DFT results

Formula & Space group & Case & Functional & Average displacement of first-nearest-neighbor atoms away from the defect site [Å] & Largest host-atom relaxation distance [Å] \\
\hline
ThAu$_{2}$Al$_{2}$ & P4/nmm & neutral thorium vacancy, calculated in a cell of 30 atoms & r2SCAN & -0.003 & 0.106 \\
PtPd4 & R-3m & neutral Pd vacancy (next to 12 Pd), 35-atom cell & PBEsol & -0.044 & 0.056 \\
η-Zr$_{4}$Pd$_{2}$O & - & neutral oxygen vacancy, calculated in a cell of 28 atoms & PBEsol & 0.037 & 0.131 \\
2H-molybdenum diselenide & - & neutral selenium on the molybdenum site, calculated in a cell of 24 atoms & PBE+D3(BJ) & 0.096 & 0.166 \\
ordered InP$_{0.5}$Sb$_{0.5}$ & R3m & neutral antimony vacancy (site 1 of 2), calculated in a cell of 32 atoms & PBEsol & -0.444 & 0.668 \\
Pt5Au3 & I4/mmm & neutral Pt vacancy (next to 4 Au and 8 Pt), 32-atom cell & PBE & -0.047 & 0.129 \\
Ga5BAs6 & P3m1 & neutral As vacancy (site 4 of 6), 48-atom cell & PBEsol & 0.866 & 1.167 \\
HfTiRuN$_{3}$ & P3m1 & neutral ruthenium vacancy, calculated in a cell of 24 atoms & PBEsol & 0.074 & 0.095 \\
TaSiC$_{2}$ & P6$_{3}$mc & neutral silicon on the carbon site (4-fold site), calculated in a cell of 32 atoms & PBEsol & 0.316 & 0.728 \\
trigonal Cd2AsBr & No. 156 & neutral As-on-Cd antisite defect (AsCd) (4-fold site), 36-atom supercell & PBEsol & -0.034 & 0.385 \\
In$_{3}$GaSe$_{2}$S$_{2}$ & P3m1 & neutral sulfur on the selenium site (site 2 of 2), calculated in a cell of 32 atoms & PBE+D3(BJ) & -0.024 & 0.025 \\
K$_{2}$Mg$_{3}$Ga$_{3}$ & R3m & neutral magnesium vacancy (next to 4 Ga, 4 K and 6 Mg), calculated in a cell of 32 atoms & PBEsol & 0.013 & 0.508 \\
MgCdSn2O6 & R3 & neutral Mg vacancy, 40-atom cell & PBEsol & 0.120 & 0.150 \\
rutile TiO2 & P42/mnm & neutral Ti vacancy, 24-atom cell & PBE & 0.177 & 0.429 \\
Ga$_{2}$AlP$_{2}$Sb & P3m1 & neutral antimony on the aluminum site, calculated in a cell of 24 atoms & PBEsol & 0.209 & 0.277 \\
Ti$_{3}$Ta$_{2}$Si$_{3}$ & Ama2 & neutral titanium on the tantalum site (15-fold site), calculated in a cell of 32 atoms & PBEsol & 0.000 & 0.039 \\